First-principles data

amorphous InGaZnO4, In atom (bonded to 4 O at 2.06 to 2.19 Å), defect-free, quenched sample 6 by r²SCAN (remark: such values missed their lab check, which had only other elements; a learned potential made the glass; the sign means little, as η is near 1) => quadrupole coupling C_Q of ¹¹⁵In -284 MHz, field-gradient asymmetry η 0.98
amorphous 1:1:2 indium-gallium-zinc oxide, In atom (bonded to 5 O; 3.06 Å from the defect) at interstitial H (charge +1; as a hydroxyl; nearest metals Ga at 2.3 Å, Zn at 2.4 Å, Zn at 2.5 Å, Zn at 2.6 Å and In at 3.1 Å) by HSE06 on r²SCAN geometries (remark: such values missed their lab check, which had only other elements; a learned potential made the glass) => quadrupole coupling C_Q of ¹¹⁵In -216 MHz
amorphous 2:1:1 indium-gallium-zinc oxide, In atom (bonded to 5 O; to 6 O without the defect; 3.95 Å from the defect) at interstitial H (charge -1; as a hydroxyl; nearest metals Ga at 2.4 Å, In at 2.5 Å, In at 2.6 Å, Zn at 2.7 Å and In at 3.0 Å) by r²SCAN (remark: such values missed their lab check, which had only other elements; a learned potential made the glass; it may ionize in a larger cell; metals trap two of the electrons, and in HSE06 such forms are almost never as stable as charge +1) => quadrupole coupling C_Q of ¹¹⁵In -146 MHz, field-gradient asymmetry η 0.23
a-In-Zn-O (cation ratio In:Zn = 1:2), In atom (bonded to 6 O at 2.09 to 2.49 Å), pristine, quenched model 2 by LAK on r²SCAN geometries (remark: such values missed their lab check, which had only other elements; a learned potential made the glass; the sign means little, as η is near 1) => quadrupole coupling C_Q of ¹¹⁵In -153 MHz
a-In-Ga-O (cation ratio In:Ga = 3:1), In atom (bonded to 5 O; 2.72 Å from the defect) at interstitial H (charge -1; as a hydroxyl; nearest metals In at 2.5 Å, In at 2.7 Å, In at 2.7 Å, In at 2.7 Å and In at 2.8 Å) by LAK on r²SCAN geometries (remark: such values missed their lab check, which had only other elements; a learned potential made the glass; it may ionize in a larger cell; metals trap two of the electrons, and in HSE06 such forms are almost never as stable as charge +1) => quadrupole coupling C_Q of ¹¹⁵In 275 MHz
amorphous In2O3, In atom (bonded to 6 O; 2.87 Å from the defect) at interstitial H (charge +1; as a hydroxyl; nearest metals In at 2.9 Å, In at 2.9 Å, In at 2.9 Å, In at 3.1 Å and In at 3.1 Å) by LAK on r²SCAN geometries (remark: such values missed their lab check, which had only other elements; a learned potential made the glass) => quadrupole coupling C_Q of ¹¹⁵In 230 MHz